Computed values

* an O vacancy in amorphous In-Mg oxide (In:Mg = 5:1): r²SCAN (remark: a learned potential made the glass; not checked against measurements) std. dev. over sites of the lowest single-hop barrier for the vacancy to move, charge +2 0.25 eV
* amorphous indium gallium zinc oxide with an atomic ratio of In:Ga:Zn = 1:3:6, Zn atom (neighbours O at 1.98, 1.99, 2.07 and 2.30 Å; H at 1.65 Å; nearest metal Zn at 2.61 Å; 1.65 Å from the defect) at interstitial H (charge -1; as H on metal; nearest metals Zn at 1.7 Å, Zn at 1.7 Å, Ga at 2.9 Å, Zn at 3.1 Å and Ga at 3.4 Å): LAK on r2SCAN geometries (remark: such values missed their lab check; a learned potential made the glass; usually not the lowest form at this charge) QCC C_Q for Zn-67 -17.5 MHz, electric-field-gradient (EFG) asymmetry η 0.71
* hexagonal TaSi2 in P6_222, hexagonal, chlorine interstitial migration, top of the in-plane migration barrier, (001) plane, Cl in a 2Si+3Ta environment, host Si off-lattice: r²SCAN net Bader charge of chlorine -1.03 e, Cl Bader volume 15.3 Å^3
* amorphous Ga-Zn mixed oxide with a molar Ga-to-Zn ratio of 1:5, Zn atom (neighbours O at 1.95, 1.98, 1.99 and 2.09 Å; nearest metal Zn at 2.81 Å; 2.42 Å from the defect) at interstitial H (charge +1; as a hydroxyl; nearest metals Zn at 2.4 Å, Zn at 2.5 Å, Zn at 2.5 Å, Zn at 2.6 Å and Zn at 2.6 Å): LAK on r2SCAN geometries (remark: such values missed their lab check; a learned potential made the glass) QCC C_Q for Zn-67 23.6 MHz, electric-field-gradient (EFG) asymmetry η 0.50
* solid Fe2(C2H4OSe2)(CO)6 (C2H4OSe2 has SMILES [Se-]COC[Se-]), molecular crystal, space group P21, 2 formula units per primitive cell, an ordered model of a disordered crystal: rev-vdW-DF2 nearest Fe–O distance between neighboring molecules 3.82 Å
* wurtzite AlN with 16.7% Ca and 16.7% Ti on the cation sublattice, (0001)-oriented film at -3% biaxial strain, single Al32Ca8Ti8N48 special quasirandom structure, lowest unconstrained polarization-switching path found for 48 formula units: r²SCAN (remark: not checked against measurements) activation barrier for ferroelectric switching 55.4 meV per formula unit
* amorphous In-Zn mixed oxide with a molar In-to-Zn ratio of 1:1, Zn atom (bonded to 4 O at 1.92 to 2.03 Å) (the 2nd highest in coupling of 3 such), non-defective cell, melt-quench realization 7: r2SCAN with semicore states (remark: such values missed their lab check; a learned potential made the glass) QCC C_Q for Zn-67 -15.9 MHz
* lone Ti ad-atom on Mo(211): r2SCAN+rVV10 (remark: this method missed its lab check on barriers; the slab's magnetism may be an artefact) adatom migration barrier for hopping in the most favorable direction 0.401 eV, hopping diffusion barrier along the second easiest direction 2.069 eV
* surface reaction H2(a) → 2 H(a) on rhodium (111) precovered with 1.9 hfac per square nanometre, 1.57 nm² cell, hfac: hexafluoroacetylacetonate: rev-vdW-DF2 (remark: this method missed its lab check on clean surfaces' barriers) activation energy (E_a) relative to the adsorbed reactant state 0.04 eV, activation energy of the reverse reaction from the separately adsorbed products 0.51 eV, E_a,app (from the gas-phase reactant) -0.40 eV
* Si, platinum–tin defect pair (Pt_{Si}–Sn_{Si}), ground-state structure at each charge state q: r²SCAN lowest eigenvalue of the elastic dipole tensor in charge state +1, with the Fermi level at the VBM (positive for lattice expansion) 2.9 eV, middle principal elastic dipole moment at charge +1, Fermi level at VBM (sign convention: positive expands the crystal) 4.2 eV, highest elastic dipole principal value for the defect with charge +1, Fermi level at the top of the valence band (expansion positive) 12.2 eV
* near-interface carbon interstitial in SiO2/4H-SiC(1-100), 1.0 Å into the amorphous SiO2 from interface 2, bonded to 1 C + 1 O at charge +2, bonded to 1 C + 1 O + 1 Si at charge -2: TASK (remark: one site in one model; includes a wider rearrangement of the stack; the defect moves or rebonds away from this site; not converged with the cell's size; the same calculation in HSE06 missed its lab check) effective Hubbard correlation energy U of the defect at charge +1 -0.34 eV, effective Hubbard correlation energy U of the defect at charge 0 3.95 eV, effective Hubbard correlation energy U of the defect at charge -1 0.04 eV
* La-substituted wurtzite ZnO (cation-site fraction 4.17%) with compensating cation vacancies (cation-site fraction 2.08%), zero pressure, single Zn45La2O48 SQS realization, lowest switching path found with all atoms free to move independently, 48 f.u.: DFT-LDA (remark: not checked against measurements) activation barrier for ferroelectric switching 54.1 meV per formula unit
* pristine Cu(100), recoil ejection of Cu from the surface, momentum imparted at polar angle 50° from the outward normal, azimuth random among open directions, to the outermost Cu (8 Cu–Cu bonds to the surface), cell area 1.01 nm², T = 0 K: r²SCAN (remark: this method missed its lab check on differences between elements' cohesive energies) energy to remove a neutral Cu atom to infinity without relaxation 4.54 eV
* hydroxyl-terminated wurtzite ZnO(0001) with bridging OH at a surface density of 5.6 nm⁻², C atom (in C4H10In; bonded to 2 H, C and In; one of 2 alike) of the adsorbed product of the step O-H* + InEt3 → O-InEt2* + C2H6, 0.92 nm⁻² coverage: r2SCAN on r2SCAN+rVV10 geometries (remark: the slab has an unscreened polarization field; the product may have lower forms) atoms-in-molecules (AIM) charge on C in the ground state -0.32 e, atoms-in-molecules (AIM) charge on C with the core vacancy present and its charge counted -1.11 e, screening electrons gained by the adsorbate with the core hole (Bader count, which overstates charge transfer) 0.17
* monoclinic ZrO2 in P2_1/c, monoclinic, lanthanum–nitrogen defect pair (La_{Zr}–N_{O}), ground-state structure at each charge state q: r²SCAN (remark: the supercell may bias an open shell's anisotropy; not checked against measurements) lowest eigenvalue of the elastic dipole tensor in charge state +3, with the Fermi level at the VBM (positive for lattice expansion) 17.5 eV, middle principal elastic dipole moment at charge +3, Fermi level at VBM (sign convention: positive expands the crystal) 24.4 eV, highest elastic dipole principal value for the defect with charge +3, Fermi level at the top of the valence band (expansion positive) 31.1 eV
* reaction SiH3N(CH3)2* → SiH2N(CH3)2* + H* on Si-terminated IrSi(011) (axes b < a < c) precovered with 3.8 PF3 per nm², cell cross-section 1.57 nm^2: harmonic transition-state theory on optB88-vdW//rev-vdW-DF2 (remark: the same calculation in rev-vdW-DF2 missed its lab check on clean surfaces' barriers; the layer rearranges into a higher form than its reference, and a lower one may exist; may be too fast, as any rise to the separated fragments isn't counted) log10 of the forward rate constant in s⁻¹ at 200 °C 8.7, log10 of the forward rate constant in s⁻¹ at 300 °C 9.3, log10 of the forward rate constant in s⁻¹ at 400 °C 9.8
* hexagonal La2O3 in P-3m1, trigonal, lanthanum-site bismuth (Bi_{La}), charge +2, on the O site with 4 La at 2.37 to 2.45 Å, atom: Bi with 6 O at 2.12 to 2.21 Å, part of the defect: HSE06 ΔSCF on r2SCAN geometries (remark: such values missed their lab check, which had only other elements; the frozen core may make Bi's shifts too large) Bi 4f BE shift referenced to the bismuth-on-lanthanum defect with charge 0 0.45 eV
* amorphous In-Ga mixed oxide with a molar In-to-Ga ratio of 2:1, 11 O atoms (those within 4 Å of the defect) at an O vacancy (charge +2; the missing O was bonded to 4 In; nearest metals In at 1.8 Å, In at 2.3 Å, In at 2.5 Å, In at 2.8 Å and Ga at 3.5 Å): r²SCAN (remark: not checked against measurements; a learned potential made the glass; includes a lasting rearrangement of the glass; without the cell's charged background, about 0.2 eV higher per unit of positive charge) average initial-state O 1s core-level binding energy shift relative to the same atoms in the defect-free structure 0.27 eV
* amorphous-state HfF4, reaction Hf(Me2amd)2* + 2 F* → Hf vacancy + HfF2(Me2amd)2(g) (Me2amd = N,N'-dimethylacetamidinate) at a top Hf atom (originally bonded to 6 F), 1.39 nm^2 surface supercell: HSE06-D3(BJ)//r2SCAN+rVV10 (remark: not checked against measurements; a state may be metastable; one site of one small amorphous model) energy to desorb the etch product 3.22 eV
* the aqueous cleavage of the Si-H bond of Si(SiH3)3-H (a cluster model of silicon) by HF2⁻, 1 further explicit water, etchant at 1 mol/L, associative path: LC-ωPBE-D3(BJ)/SMD//B3LYP-D4 (remark: this method missed its lab check; the change with temperature is unreliable; rough, as its top isn't a saddle; with so few waters the barrier may be far off) log10 of the Eyring rate constant per bond (s⁻¹) at 80 °C and 1 M etchant -2.6
* amorphous In-Zn mixed oxide with a molar In-to-Zn ratio of 2:1, without defects: LAK ΔSCF on r2SCAN geometries (remark: such values missed their lab check; a learned potential made the glass) shift of the mean BE(O 1s) − BE(In 3d) versus crystalline In2O3, averaged over 8 quenched samples -0.13 eV, change in mean BE difference (O 1s minus In 3d) relative to crystalline In2O3, lower extreme of 8 quenched samples -0.19 eV, change in the mean O 1s − In 3d binding-energy difference relative to crystalline In2O3, highest of 8 quenched samples -0.08 eV, 1-sigma scatter of the change in the average XPS binding energy difference O 1s − In 3d (8 quenched samples) 0.04 eV, shift of the mean BE(O 1s) − BE(Zn 2p) versus crystalline ZnO, averaged over 8 quenched samples -0.51 eV, change in mean BE difference (O 1s minus Zn 2p) relative to crystalline ZnO, lower extreme of 8 quenched samples -0.64 eV
* CoCl2* → CoCl* + Cl* step on CoSi2(111) with Si termination and 9.0 Cl per nm² preadsorbed, cell cross-section 1.12 nm^2: optB88-vdW//rev-vdW-DF2 (remark: the same calculation in rev-vdW-DF2 missed its lab check on clean surfaces' barriers; the saddle has no imaginary mode on a rigid slab; the surface itself rearranges; the layer rearranges into a higher form than its reference, and a lower one may exist; may include a further rebuilding of the surface; any barrier to entering the layer is left out; the saddle is mainly another motion than the bond's breaking) E_a,app (from the gas-phase reactant) -0.25 eV
* bare Pd(111) surface, surface Pd atom (bonded to 9 Pd, and to Zn of the adsorbate; level with the adsorbate-free surface's top heavy atom; one of 3 alike) beside the adsorbed product of the step ZnEt2 → ZnEt* + Et*, 0.95 nm⁻² coverage: r2SCAN on r2SCAN+rVV10 geometries (remark: the product may have lower forms) atoms-in-molecules (AIM) charge on Pd in the ground state -0.12 e, atoms-in-molecules (AIM) charge on Pd with the core vacancy present and its charge counted 0.09 e, spread of initial-state Pd 3d5/2 binding-energy shifts over like sites (maximum minus minimum) 0.06 eV
* hexagonal IrAl3 in P6_3/mmc, hexagonal, substrate-free layer, 0.77 nm thick, parallel to the (0001) plane, 6 atomic planes, both surfaces truncated at the Al plane 1.32 Å above the next Al/Ir plane: PBEsol + non-self-consistent spin-orbit coupling on rescaled r2SCAN geometries (remark: run without spin, though it may be magnetic) density of states at the Fermi level 0.851 states/(eV atom)
* amorphous In-Ga mixed oxide with a molar In-to-Ga ratio of 1:1, O atom (bonded to 2 In and 1 Ga; 2.52 Å from the defect) at an O vacancy holding one H (charge -1; as H on metal; the missing O was bonded to 3 In and 1 Ga; nearest metals Ga at 1.9 Å, In at 2.4 Å, In at 2.6 Å, In at 2.7 Å and In at 3.1 Å): r²SCAN (remark: such values missed their lab check; a learned potential made the glass; it may ionize in a larger cell; metals trap two of the electrons, and in HSE06 such forms are almost never as stable as charge +1; includes a lasting rearrangement of the glass) ¹⁷O quadrupolar coupling constant C_Q 4.29 MHz, electric-field-gradient (EFG) asymmetry η 0.25
* P21/c ZrO2 with 12.5% of the cations replaced by Ti, film constrained in plane to the (111) net of the polar phase, biaxially strained by -2%, own lowest-energy orientation, alloy modeled by one Zr28Ti4O64 SQS: HSE06 on r2SCAN+rVV10 geometries (remark: not checked against measurements; the monoclinic phase is strongly distorted) energy above the polar Pca2_1 film -39.5 meV per formula unit
* InGaZnO4 quenched into the amorphous state at 3 K ps⁻¹, Ga atom (neighbours O at 1.80, 1.82 and 1.83 Å; nearest metal Ga at 2.59 Å; 1.74 Å from the defect) at an O vacancy holding one H (charge 0; as H on metal; the missing O was bonded to 3 Ga; nearest metals Ga at 1.7 Å, Ga at 1.9 Å, Ga at 2.2 Å, Ga at 3.0 Å and Zn at 3.4 Å): LAK on r2SCAN geometries (remark: a learned potential made the glass; this form is never the stable one in HSE06) s-projected atomic spin population (PAW sphere) 0.031 electrons, n_p↑ − n_p↓ within the atomic PAW sphere 0.069 electrons, d spin density integrated over the atom's PAW sphere 0.020 electrons
* CH3CH2OH adsorbed on Ir(111) precovered with 1.9 hfac per nm², 1.61 nm² cell, hfac: hexafluoroacetylacetonate: RPBE//rev-vdW-DF2 (remark: the same calculation in rev-vdW-DF2 missed its lab check on clean surfaces) ΔE_ads (negative for stable adsorption) 0.43 eV
* α-Al2O3, interstitial iron atom (Fe_{i}), q = +1, S = 3/2, n_def = 1×10²⁰ cm⁻³, without phonon–carrier scattering, orientational average: PBEsol (partly with r2SCAN force constants) + T-matrix and Boltzmann transport (remark: the same calculation in r2SCAN missed its lab check on dopants that give free carriers; the defect's scattering is probably a little low; leaves out scattering by the defect's spin or reorientation; sensitive to a small gap between the defect's levels) 200 K lattice thermal conductivity 41.5 W/m-K, 400 K lattice thermal conductivity 19.7 W/m-K, 600 K lattice thermal conductivity 13.6 W/m-K
* Ge(001) 2×1 surface without co-adsorbates, reaction SiHCl2* → SiCl2* + H* (decomposition of an adsorbed fragment; the group's H moves to a surface Ge atom that is bonded to its site, and its Si atom bonds to a surface Ge atom that is bonded to its site) at neighbouring atoms of two dimers in one row (Ge-SiHCl2 and Ge-H), periodic surface cell, 2.56 nm²: RPBE//r2SCAN+rVV10 (remark: not checked against measurements; the reference surface relaxed to a lower form) reaction energy, E(products) − E(reactants) 0.32 eV, reaction energy to the product, at the best site found -0.08 eV
* bare Pt(111), ordered monolayer of the sulfonic acid C18H38O3S (R-SO3H → RSO3* + ½ H2, R = octadecyl), 4.28 molecules per nm², 2 per cell: optB88-vdW on rev-vdW-DF2 geometries (remark: not checked against measurements; includes a rearrangement of the surface) average reaction energy per adsorbate (uncoated surface and gas as reference, negative = favourable) -2.75 eV
* zinc blende GaN co-doped with 2.08% Li and 4.17% Hf on the cation sites, fully relaxed, single Ga45Hf2LiN48 SQS: r2SCAN+rVV10 (remark: the same calculation in HSE06 missed its lab check) computed band gap (counting any defect levels) 1.77 eV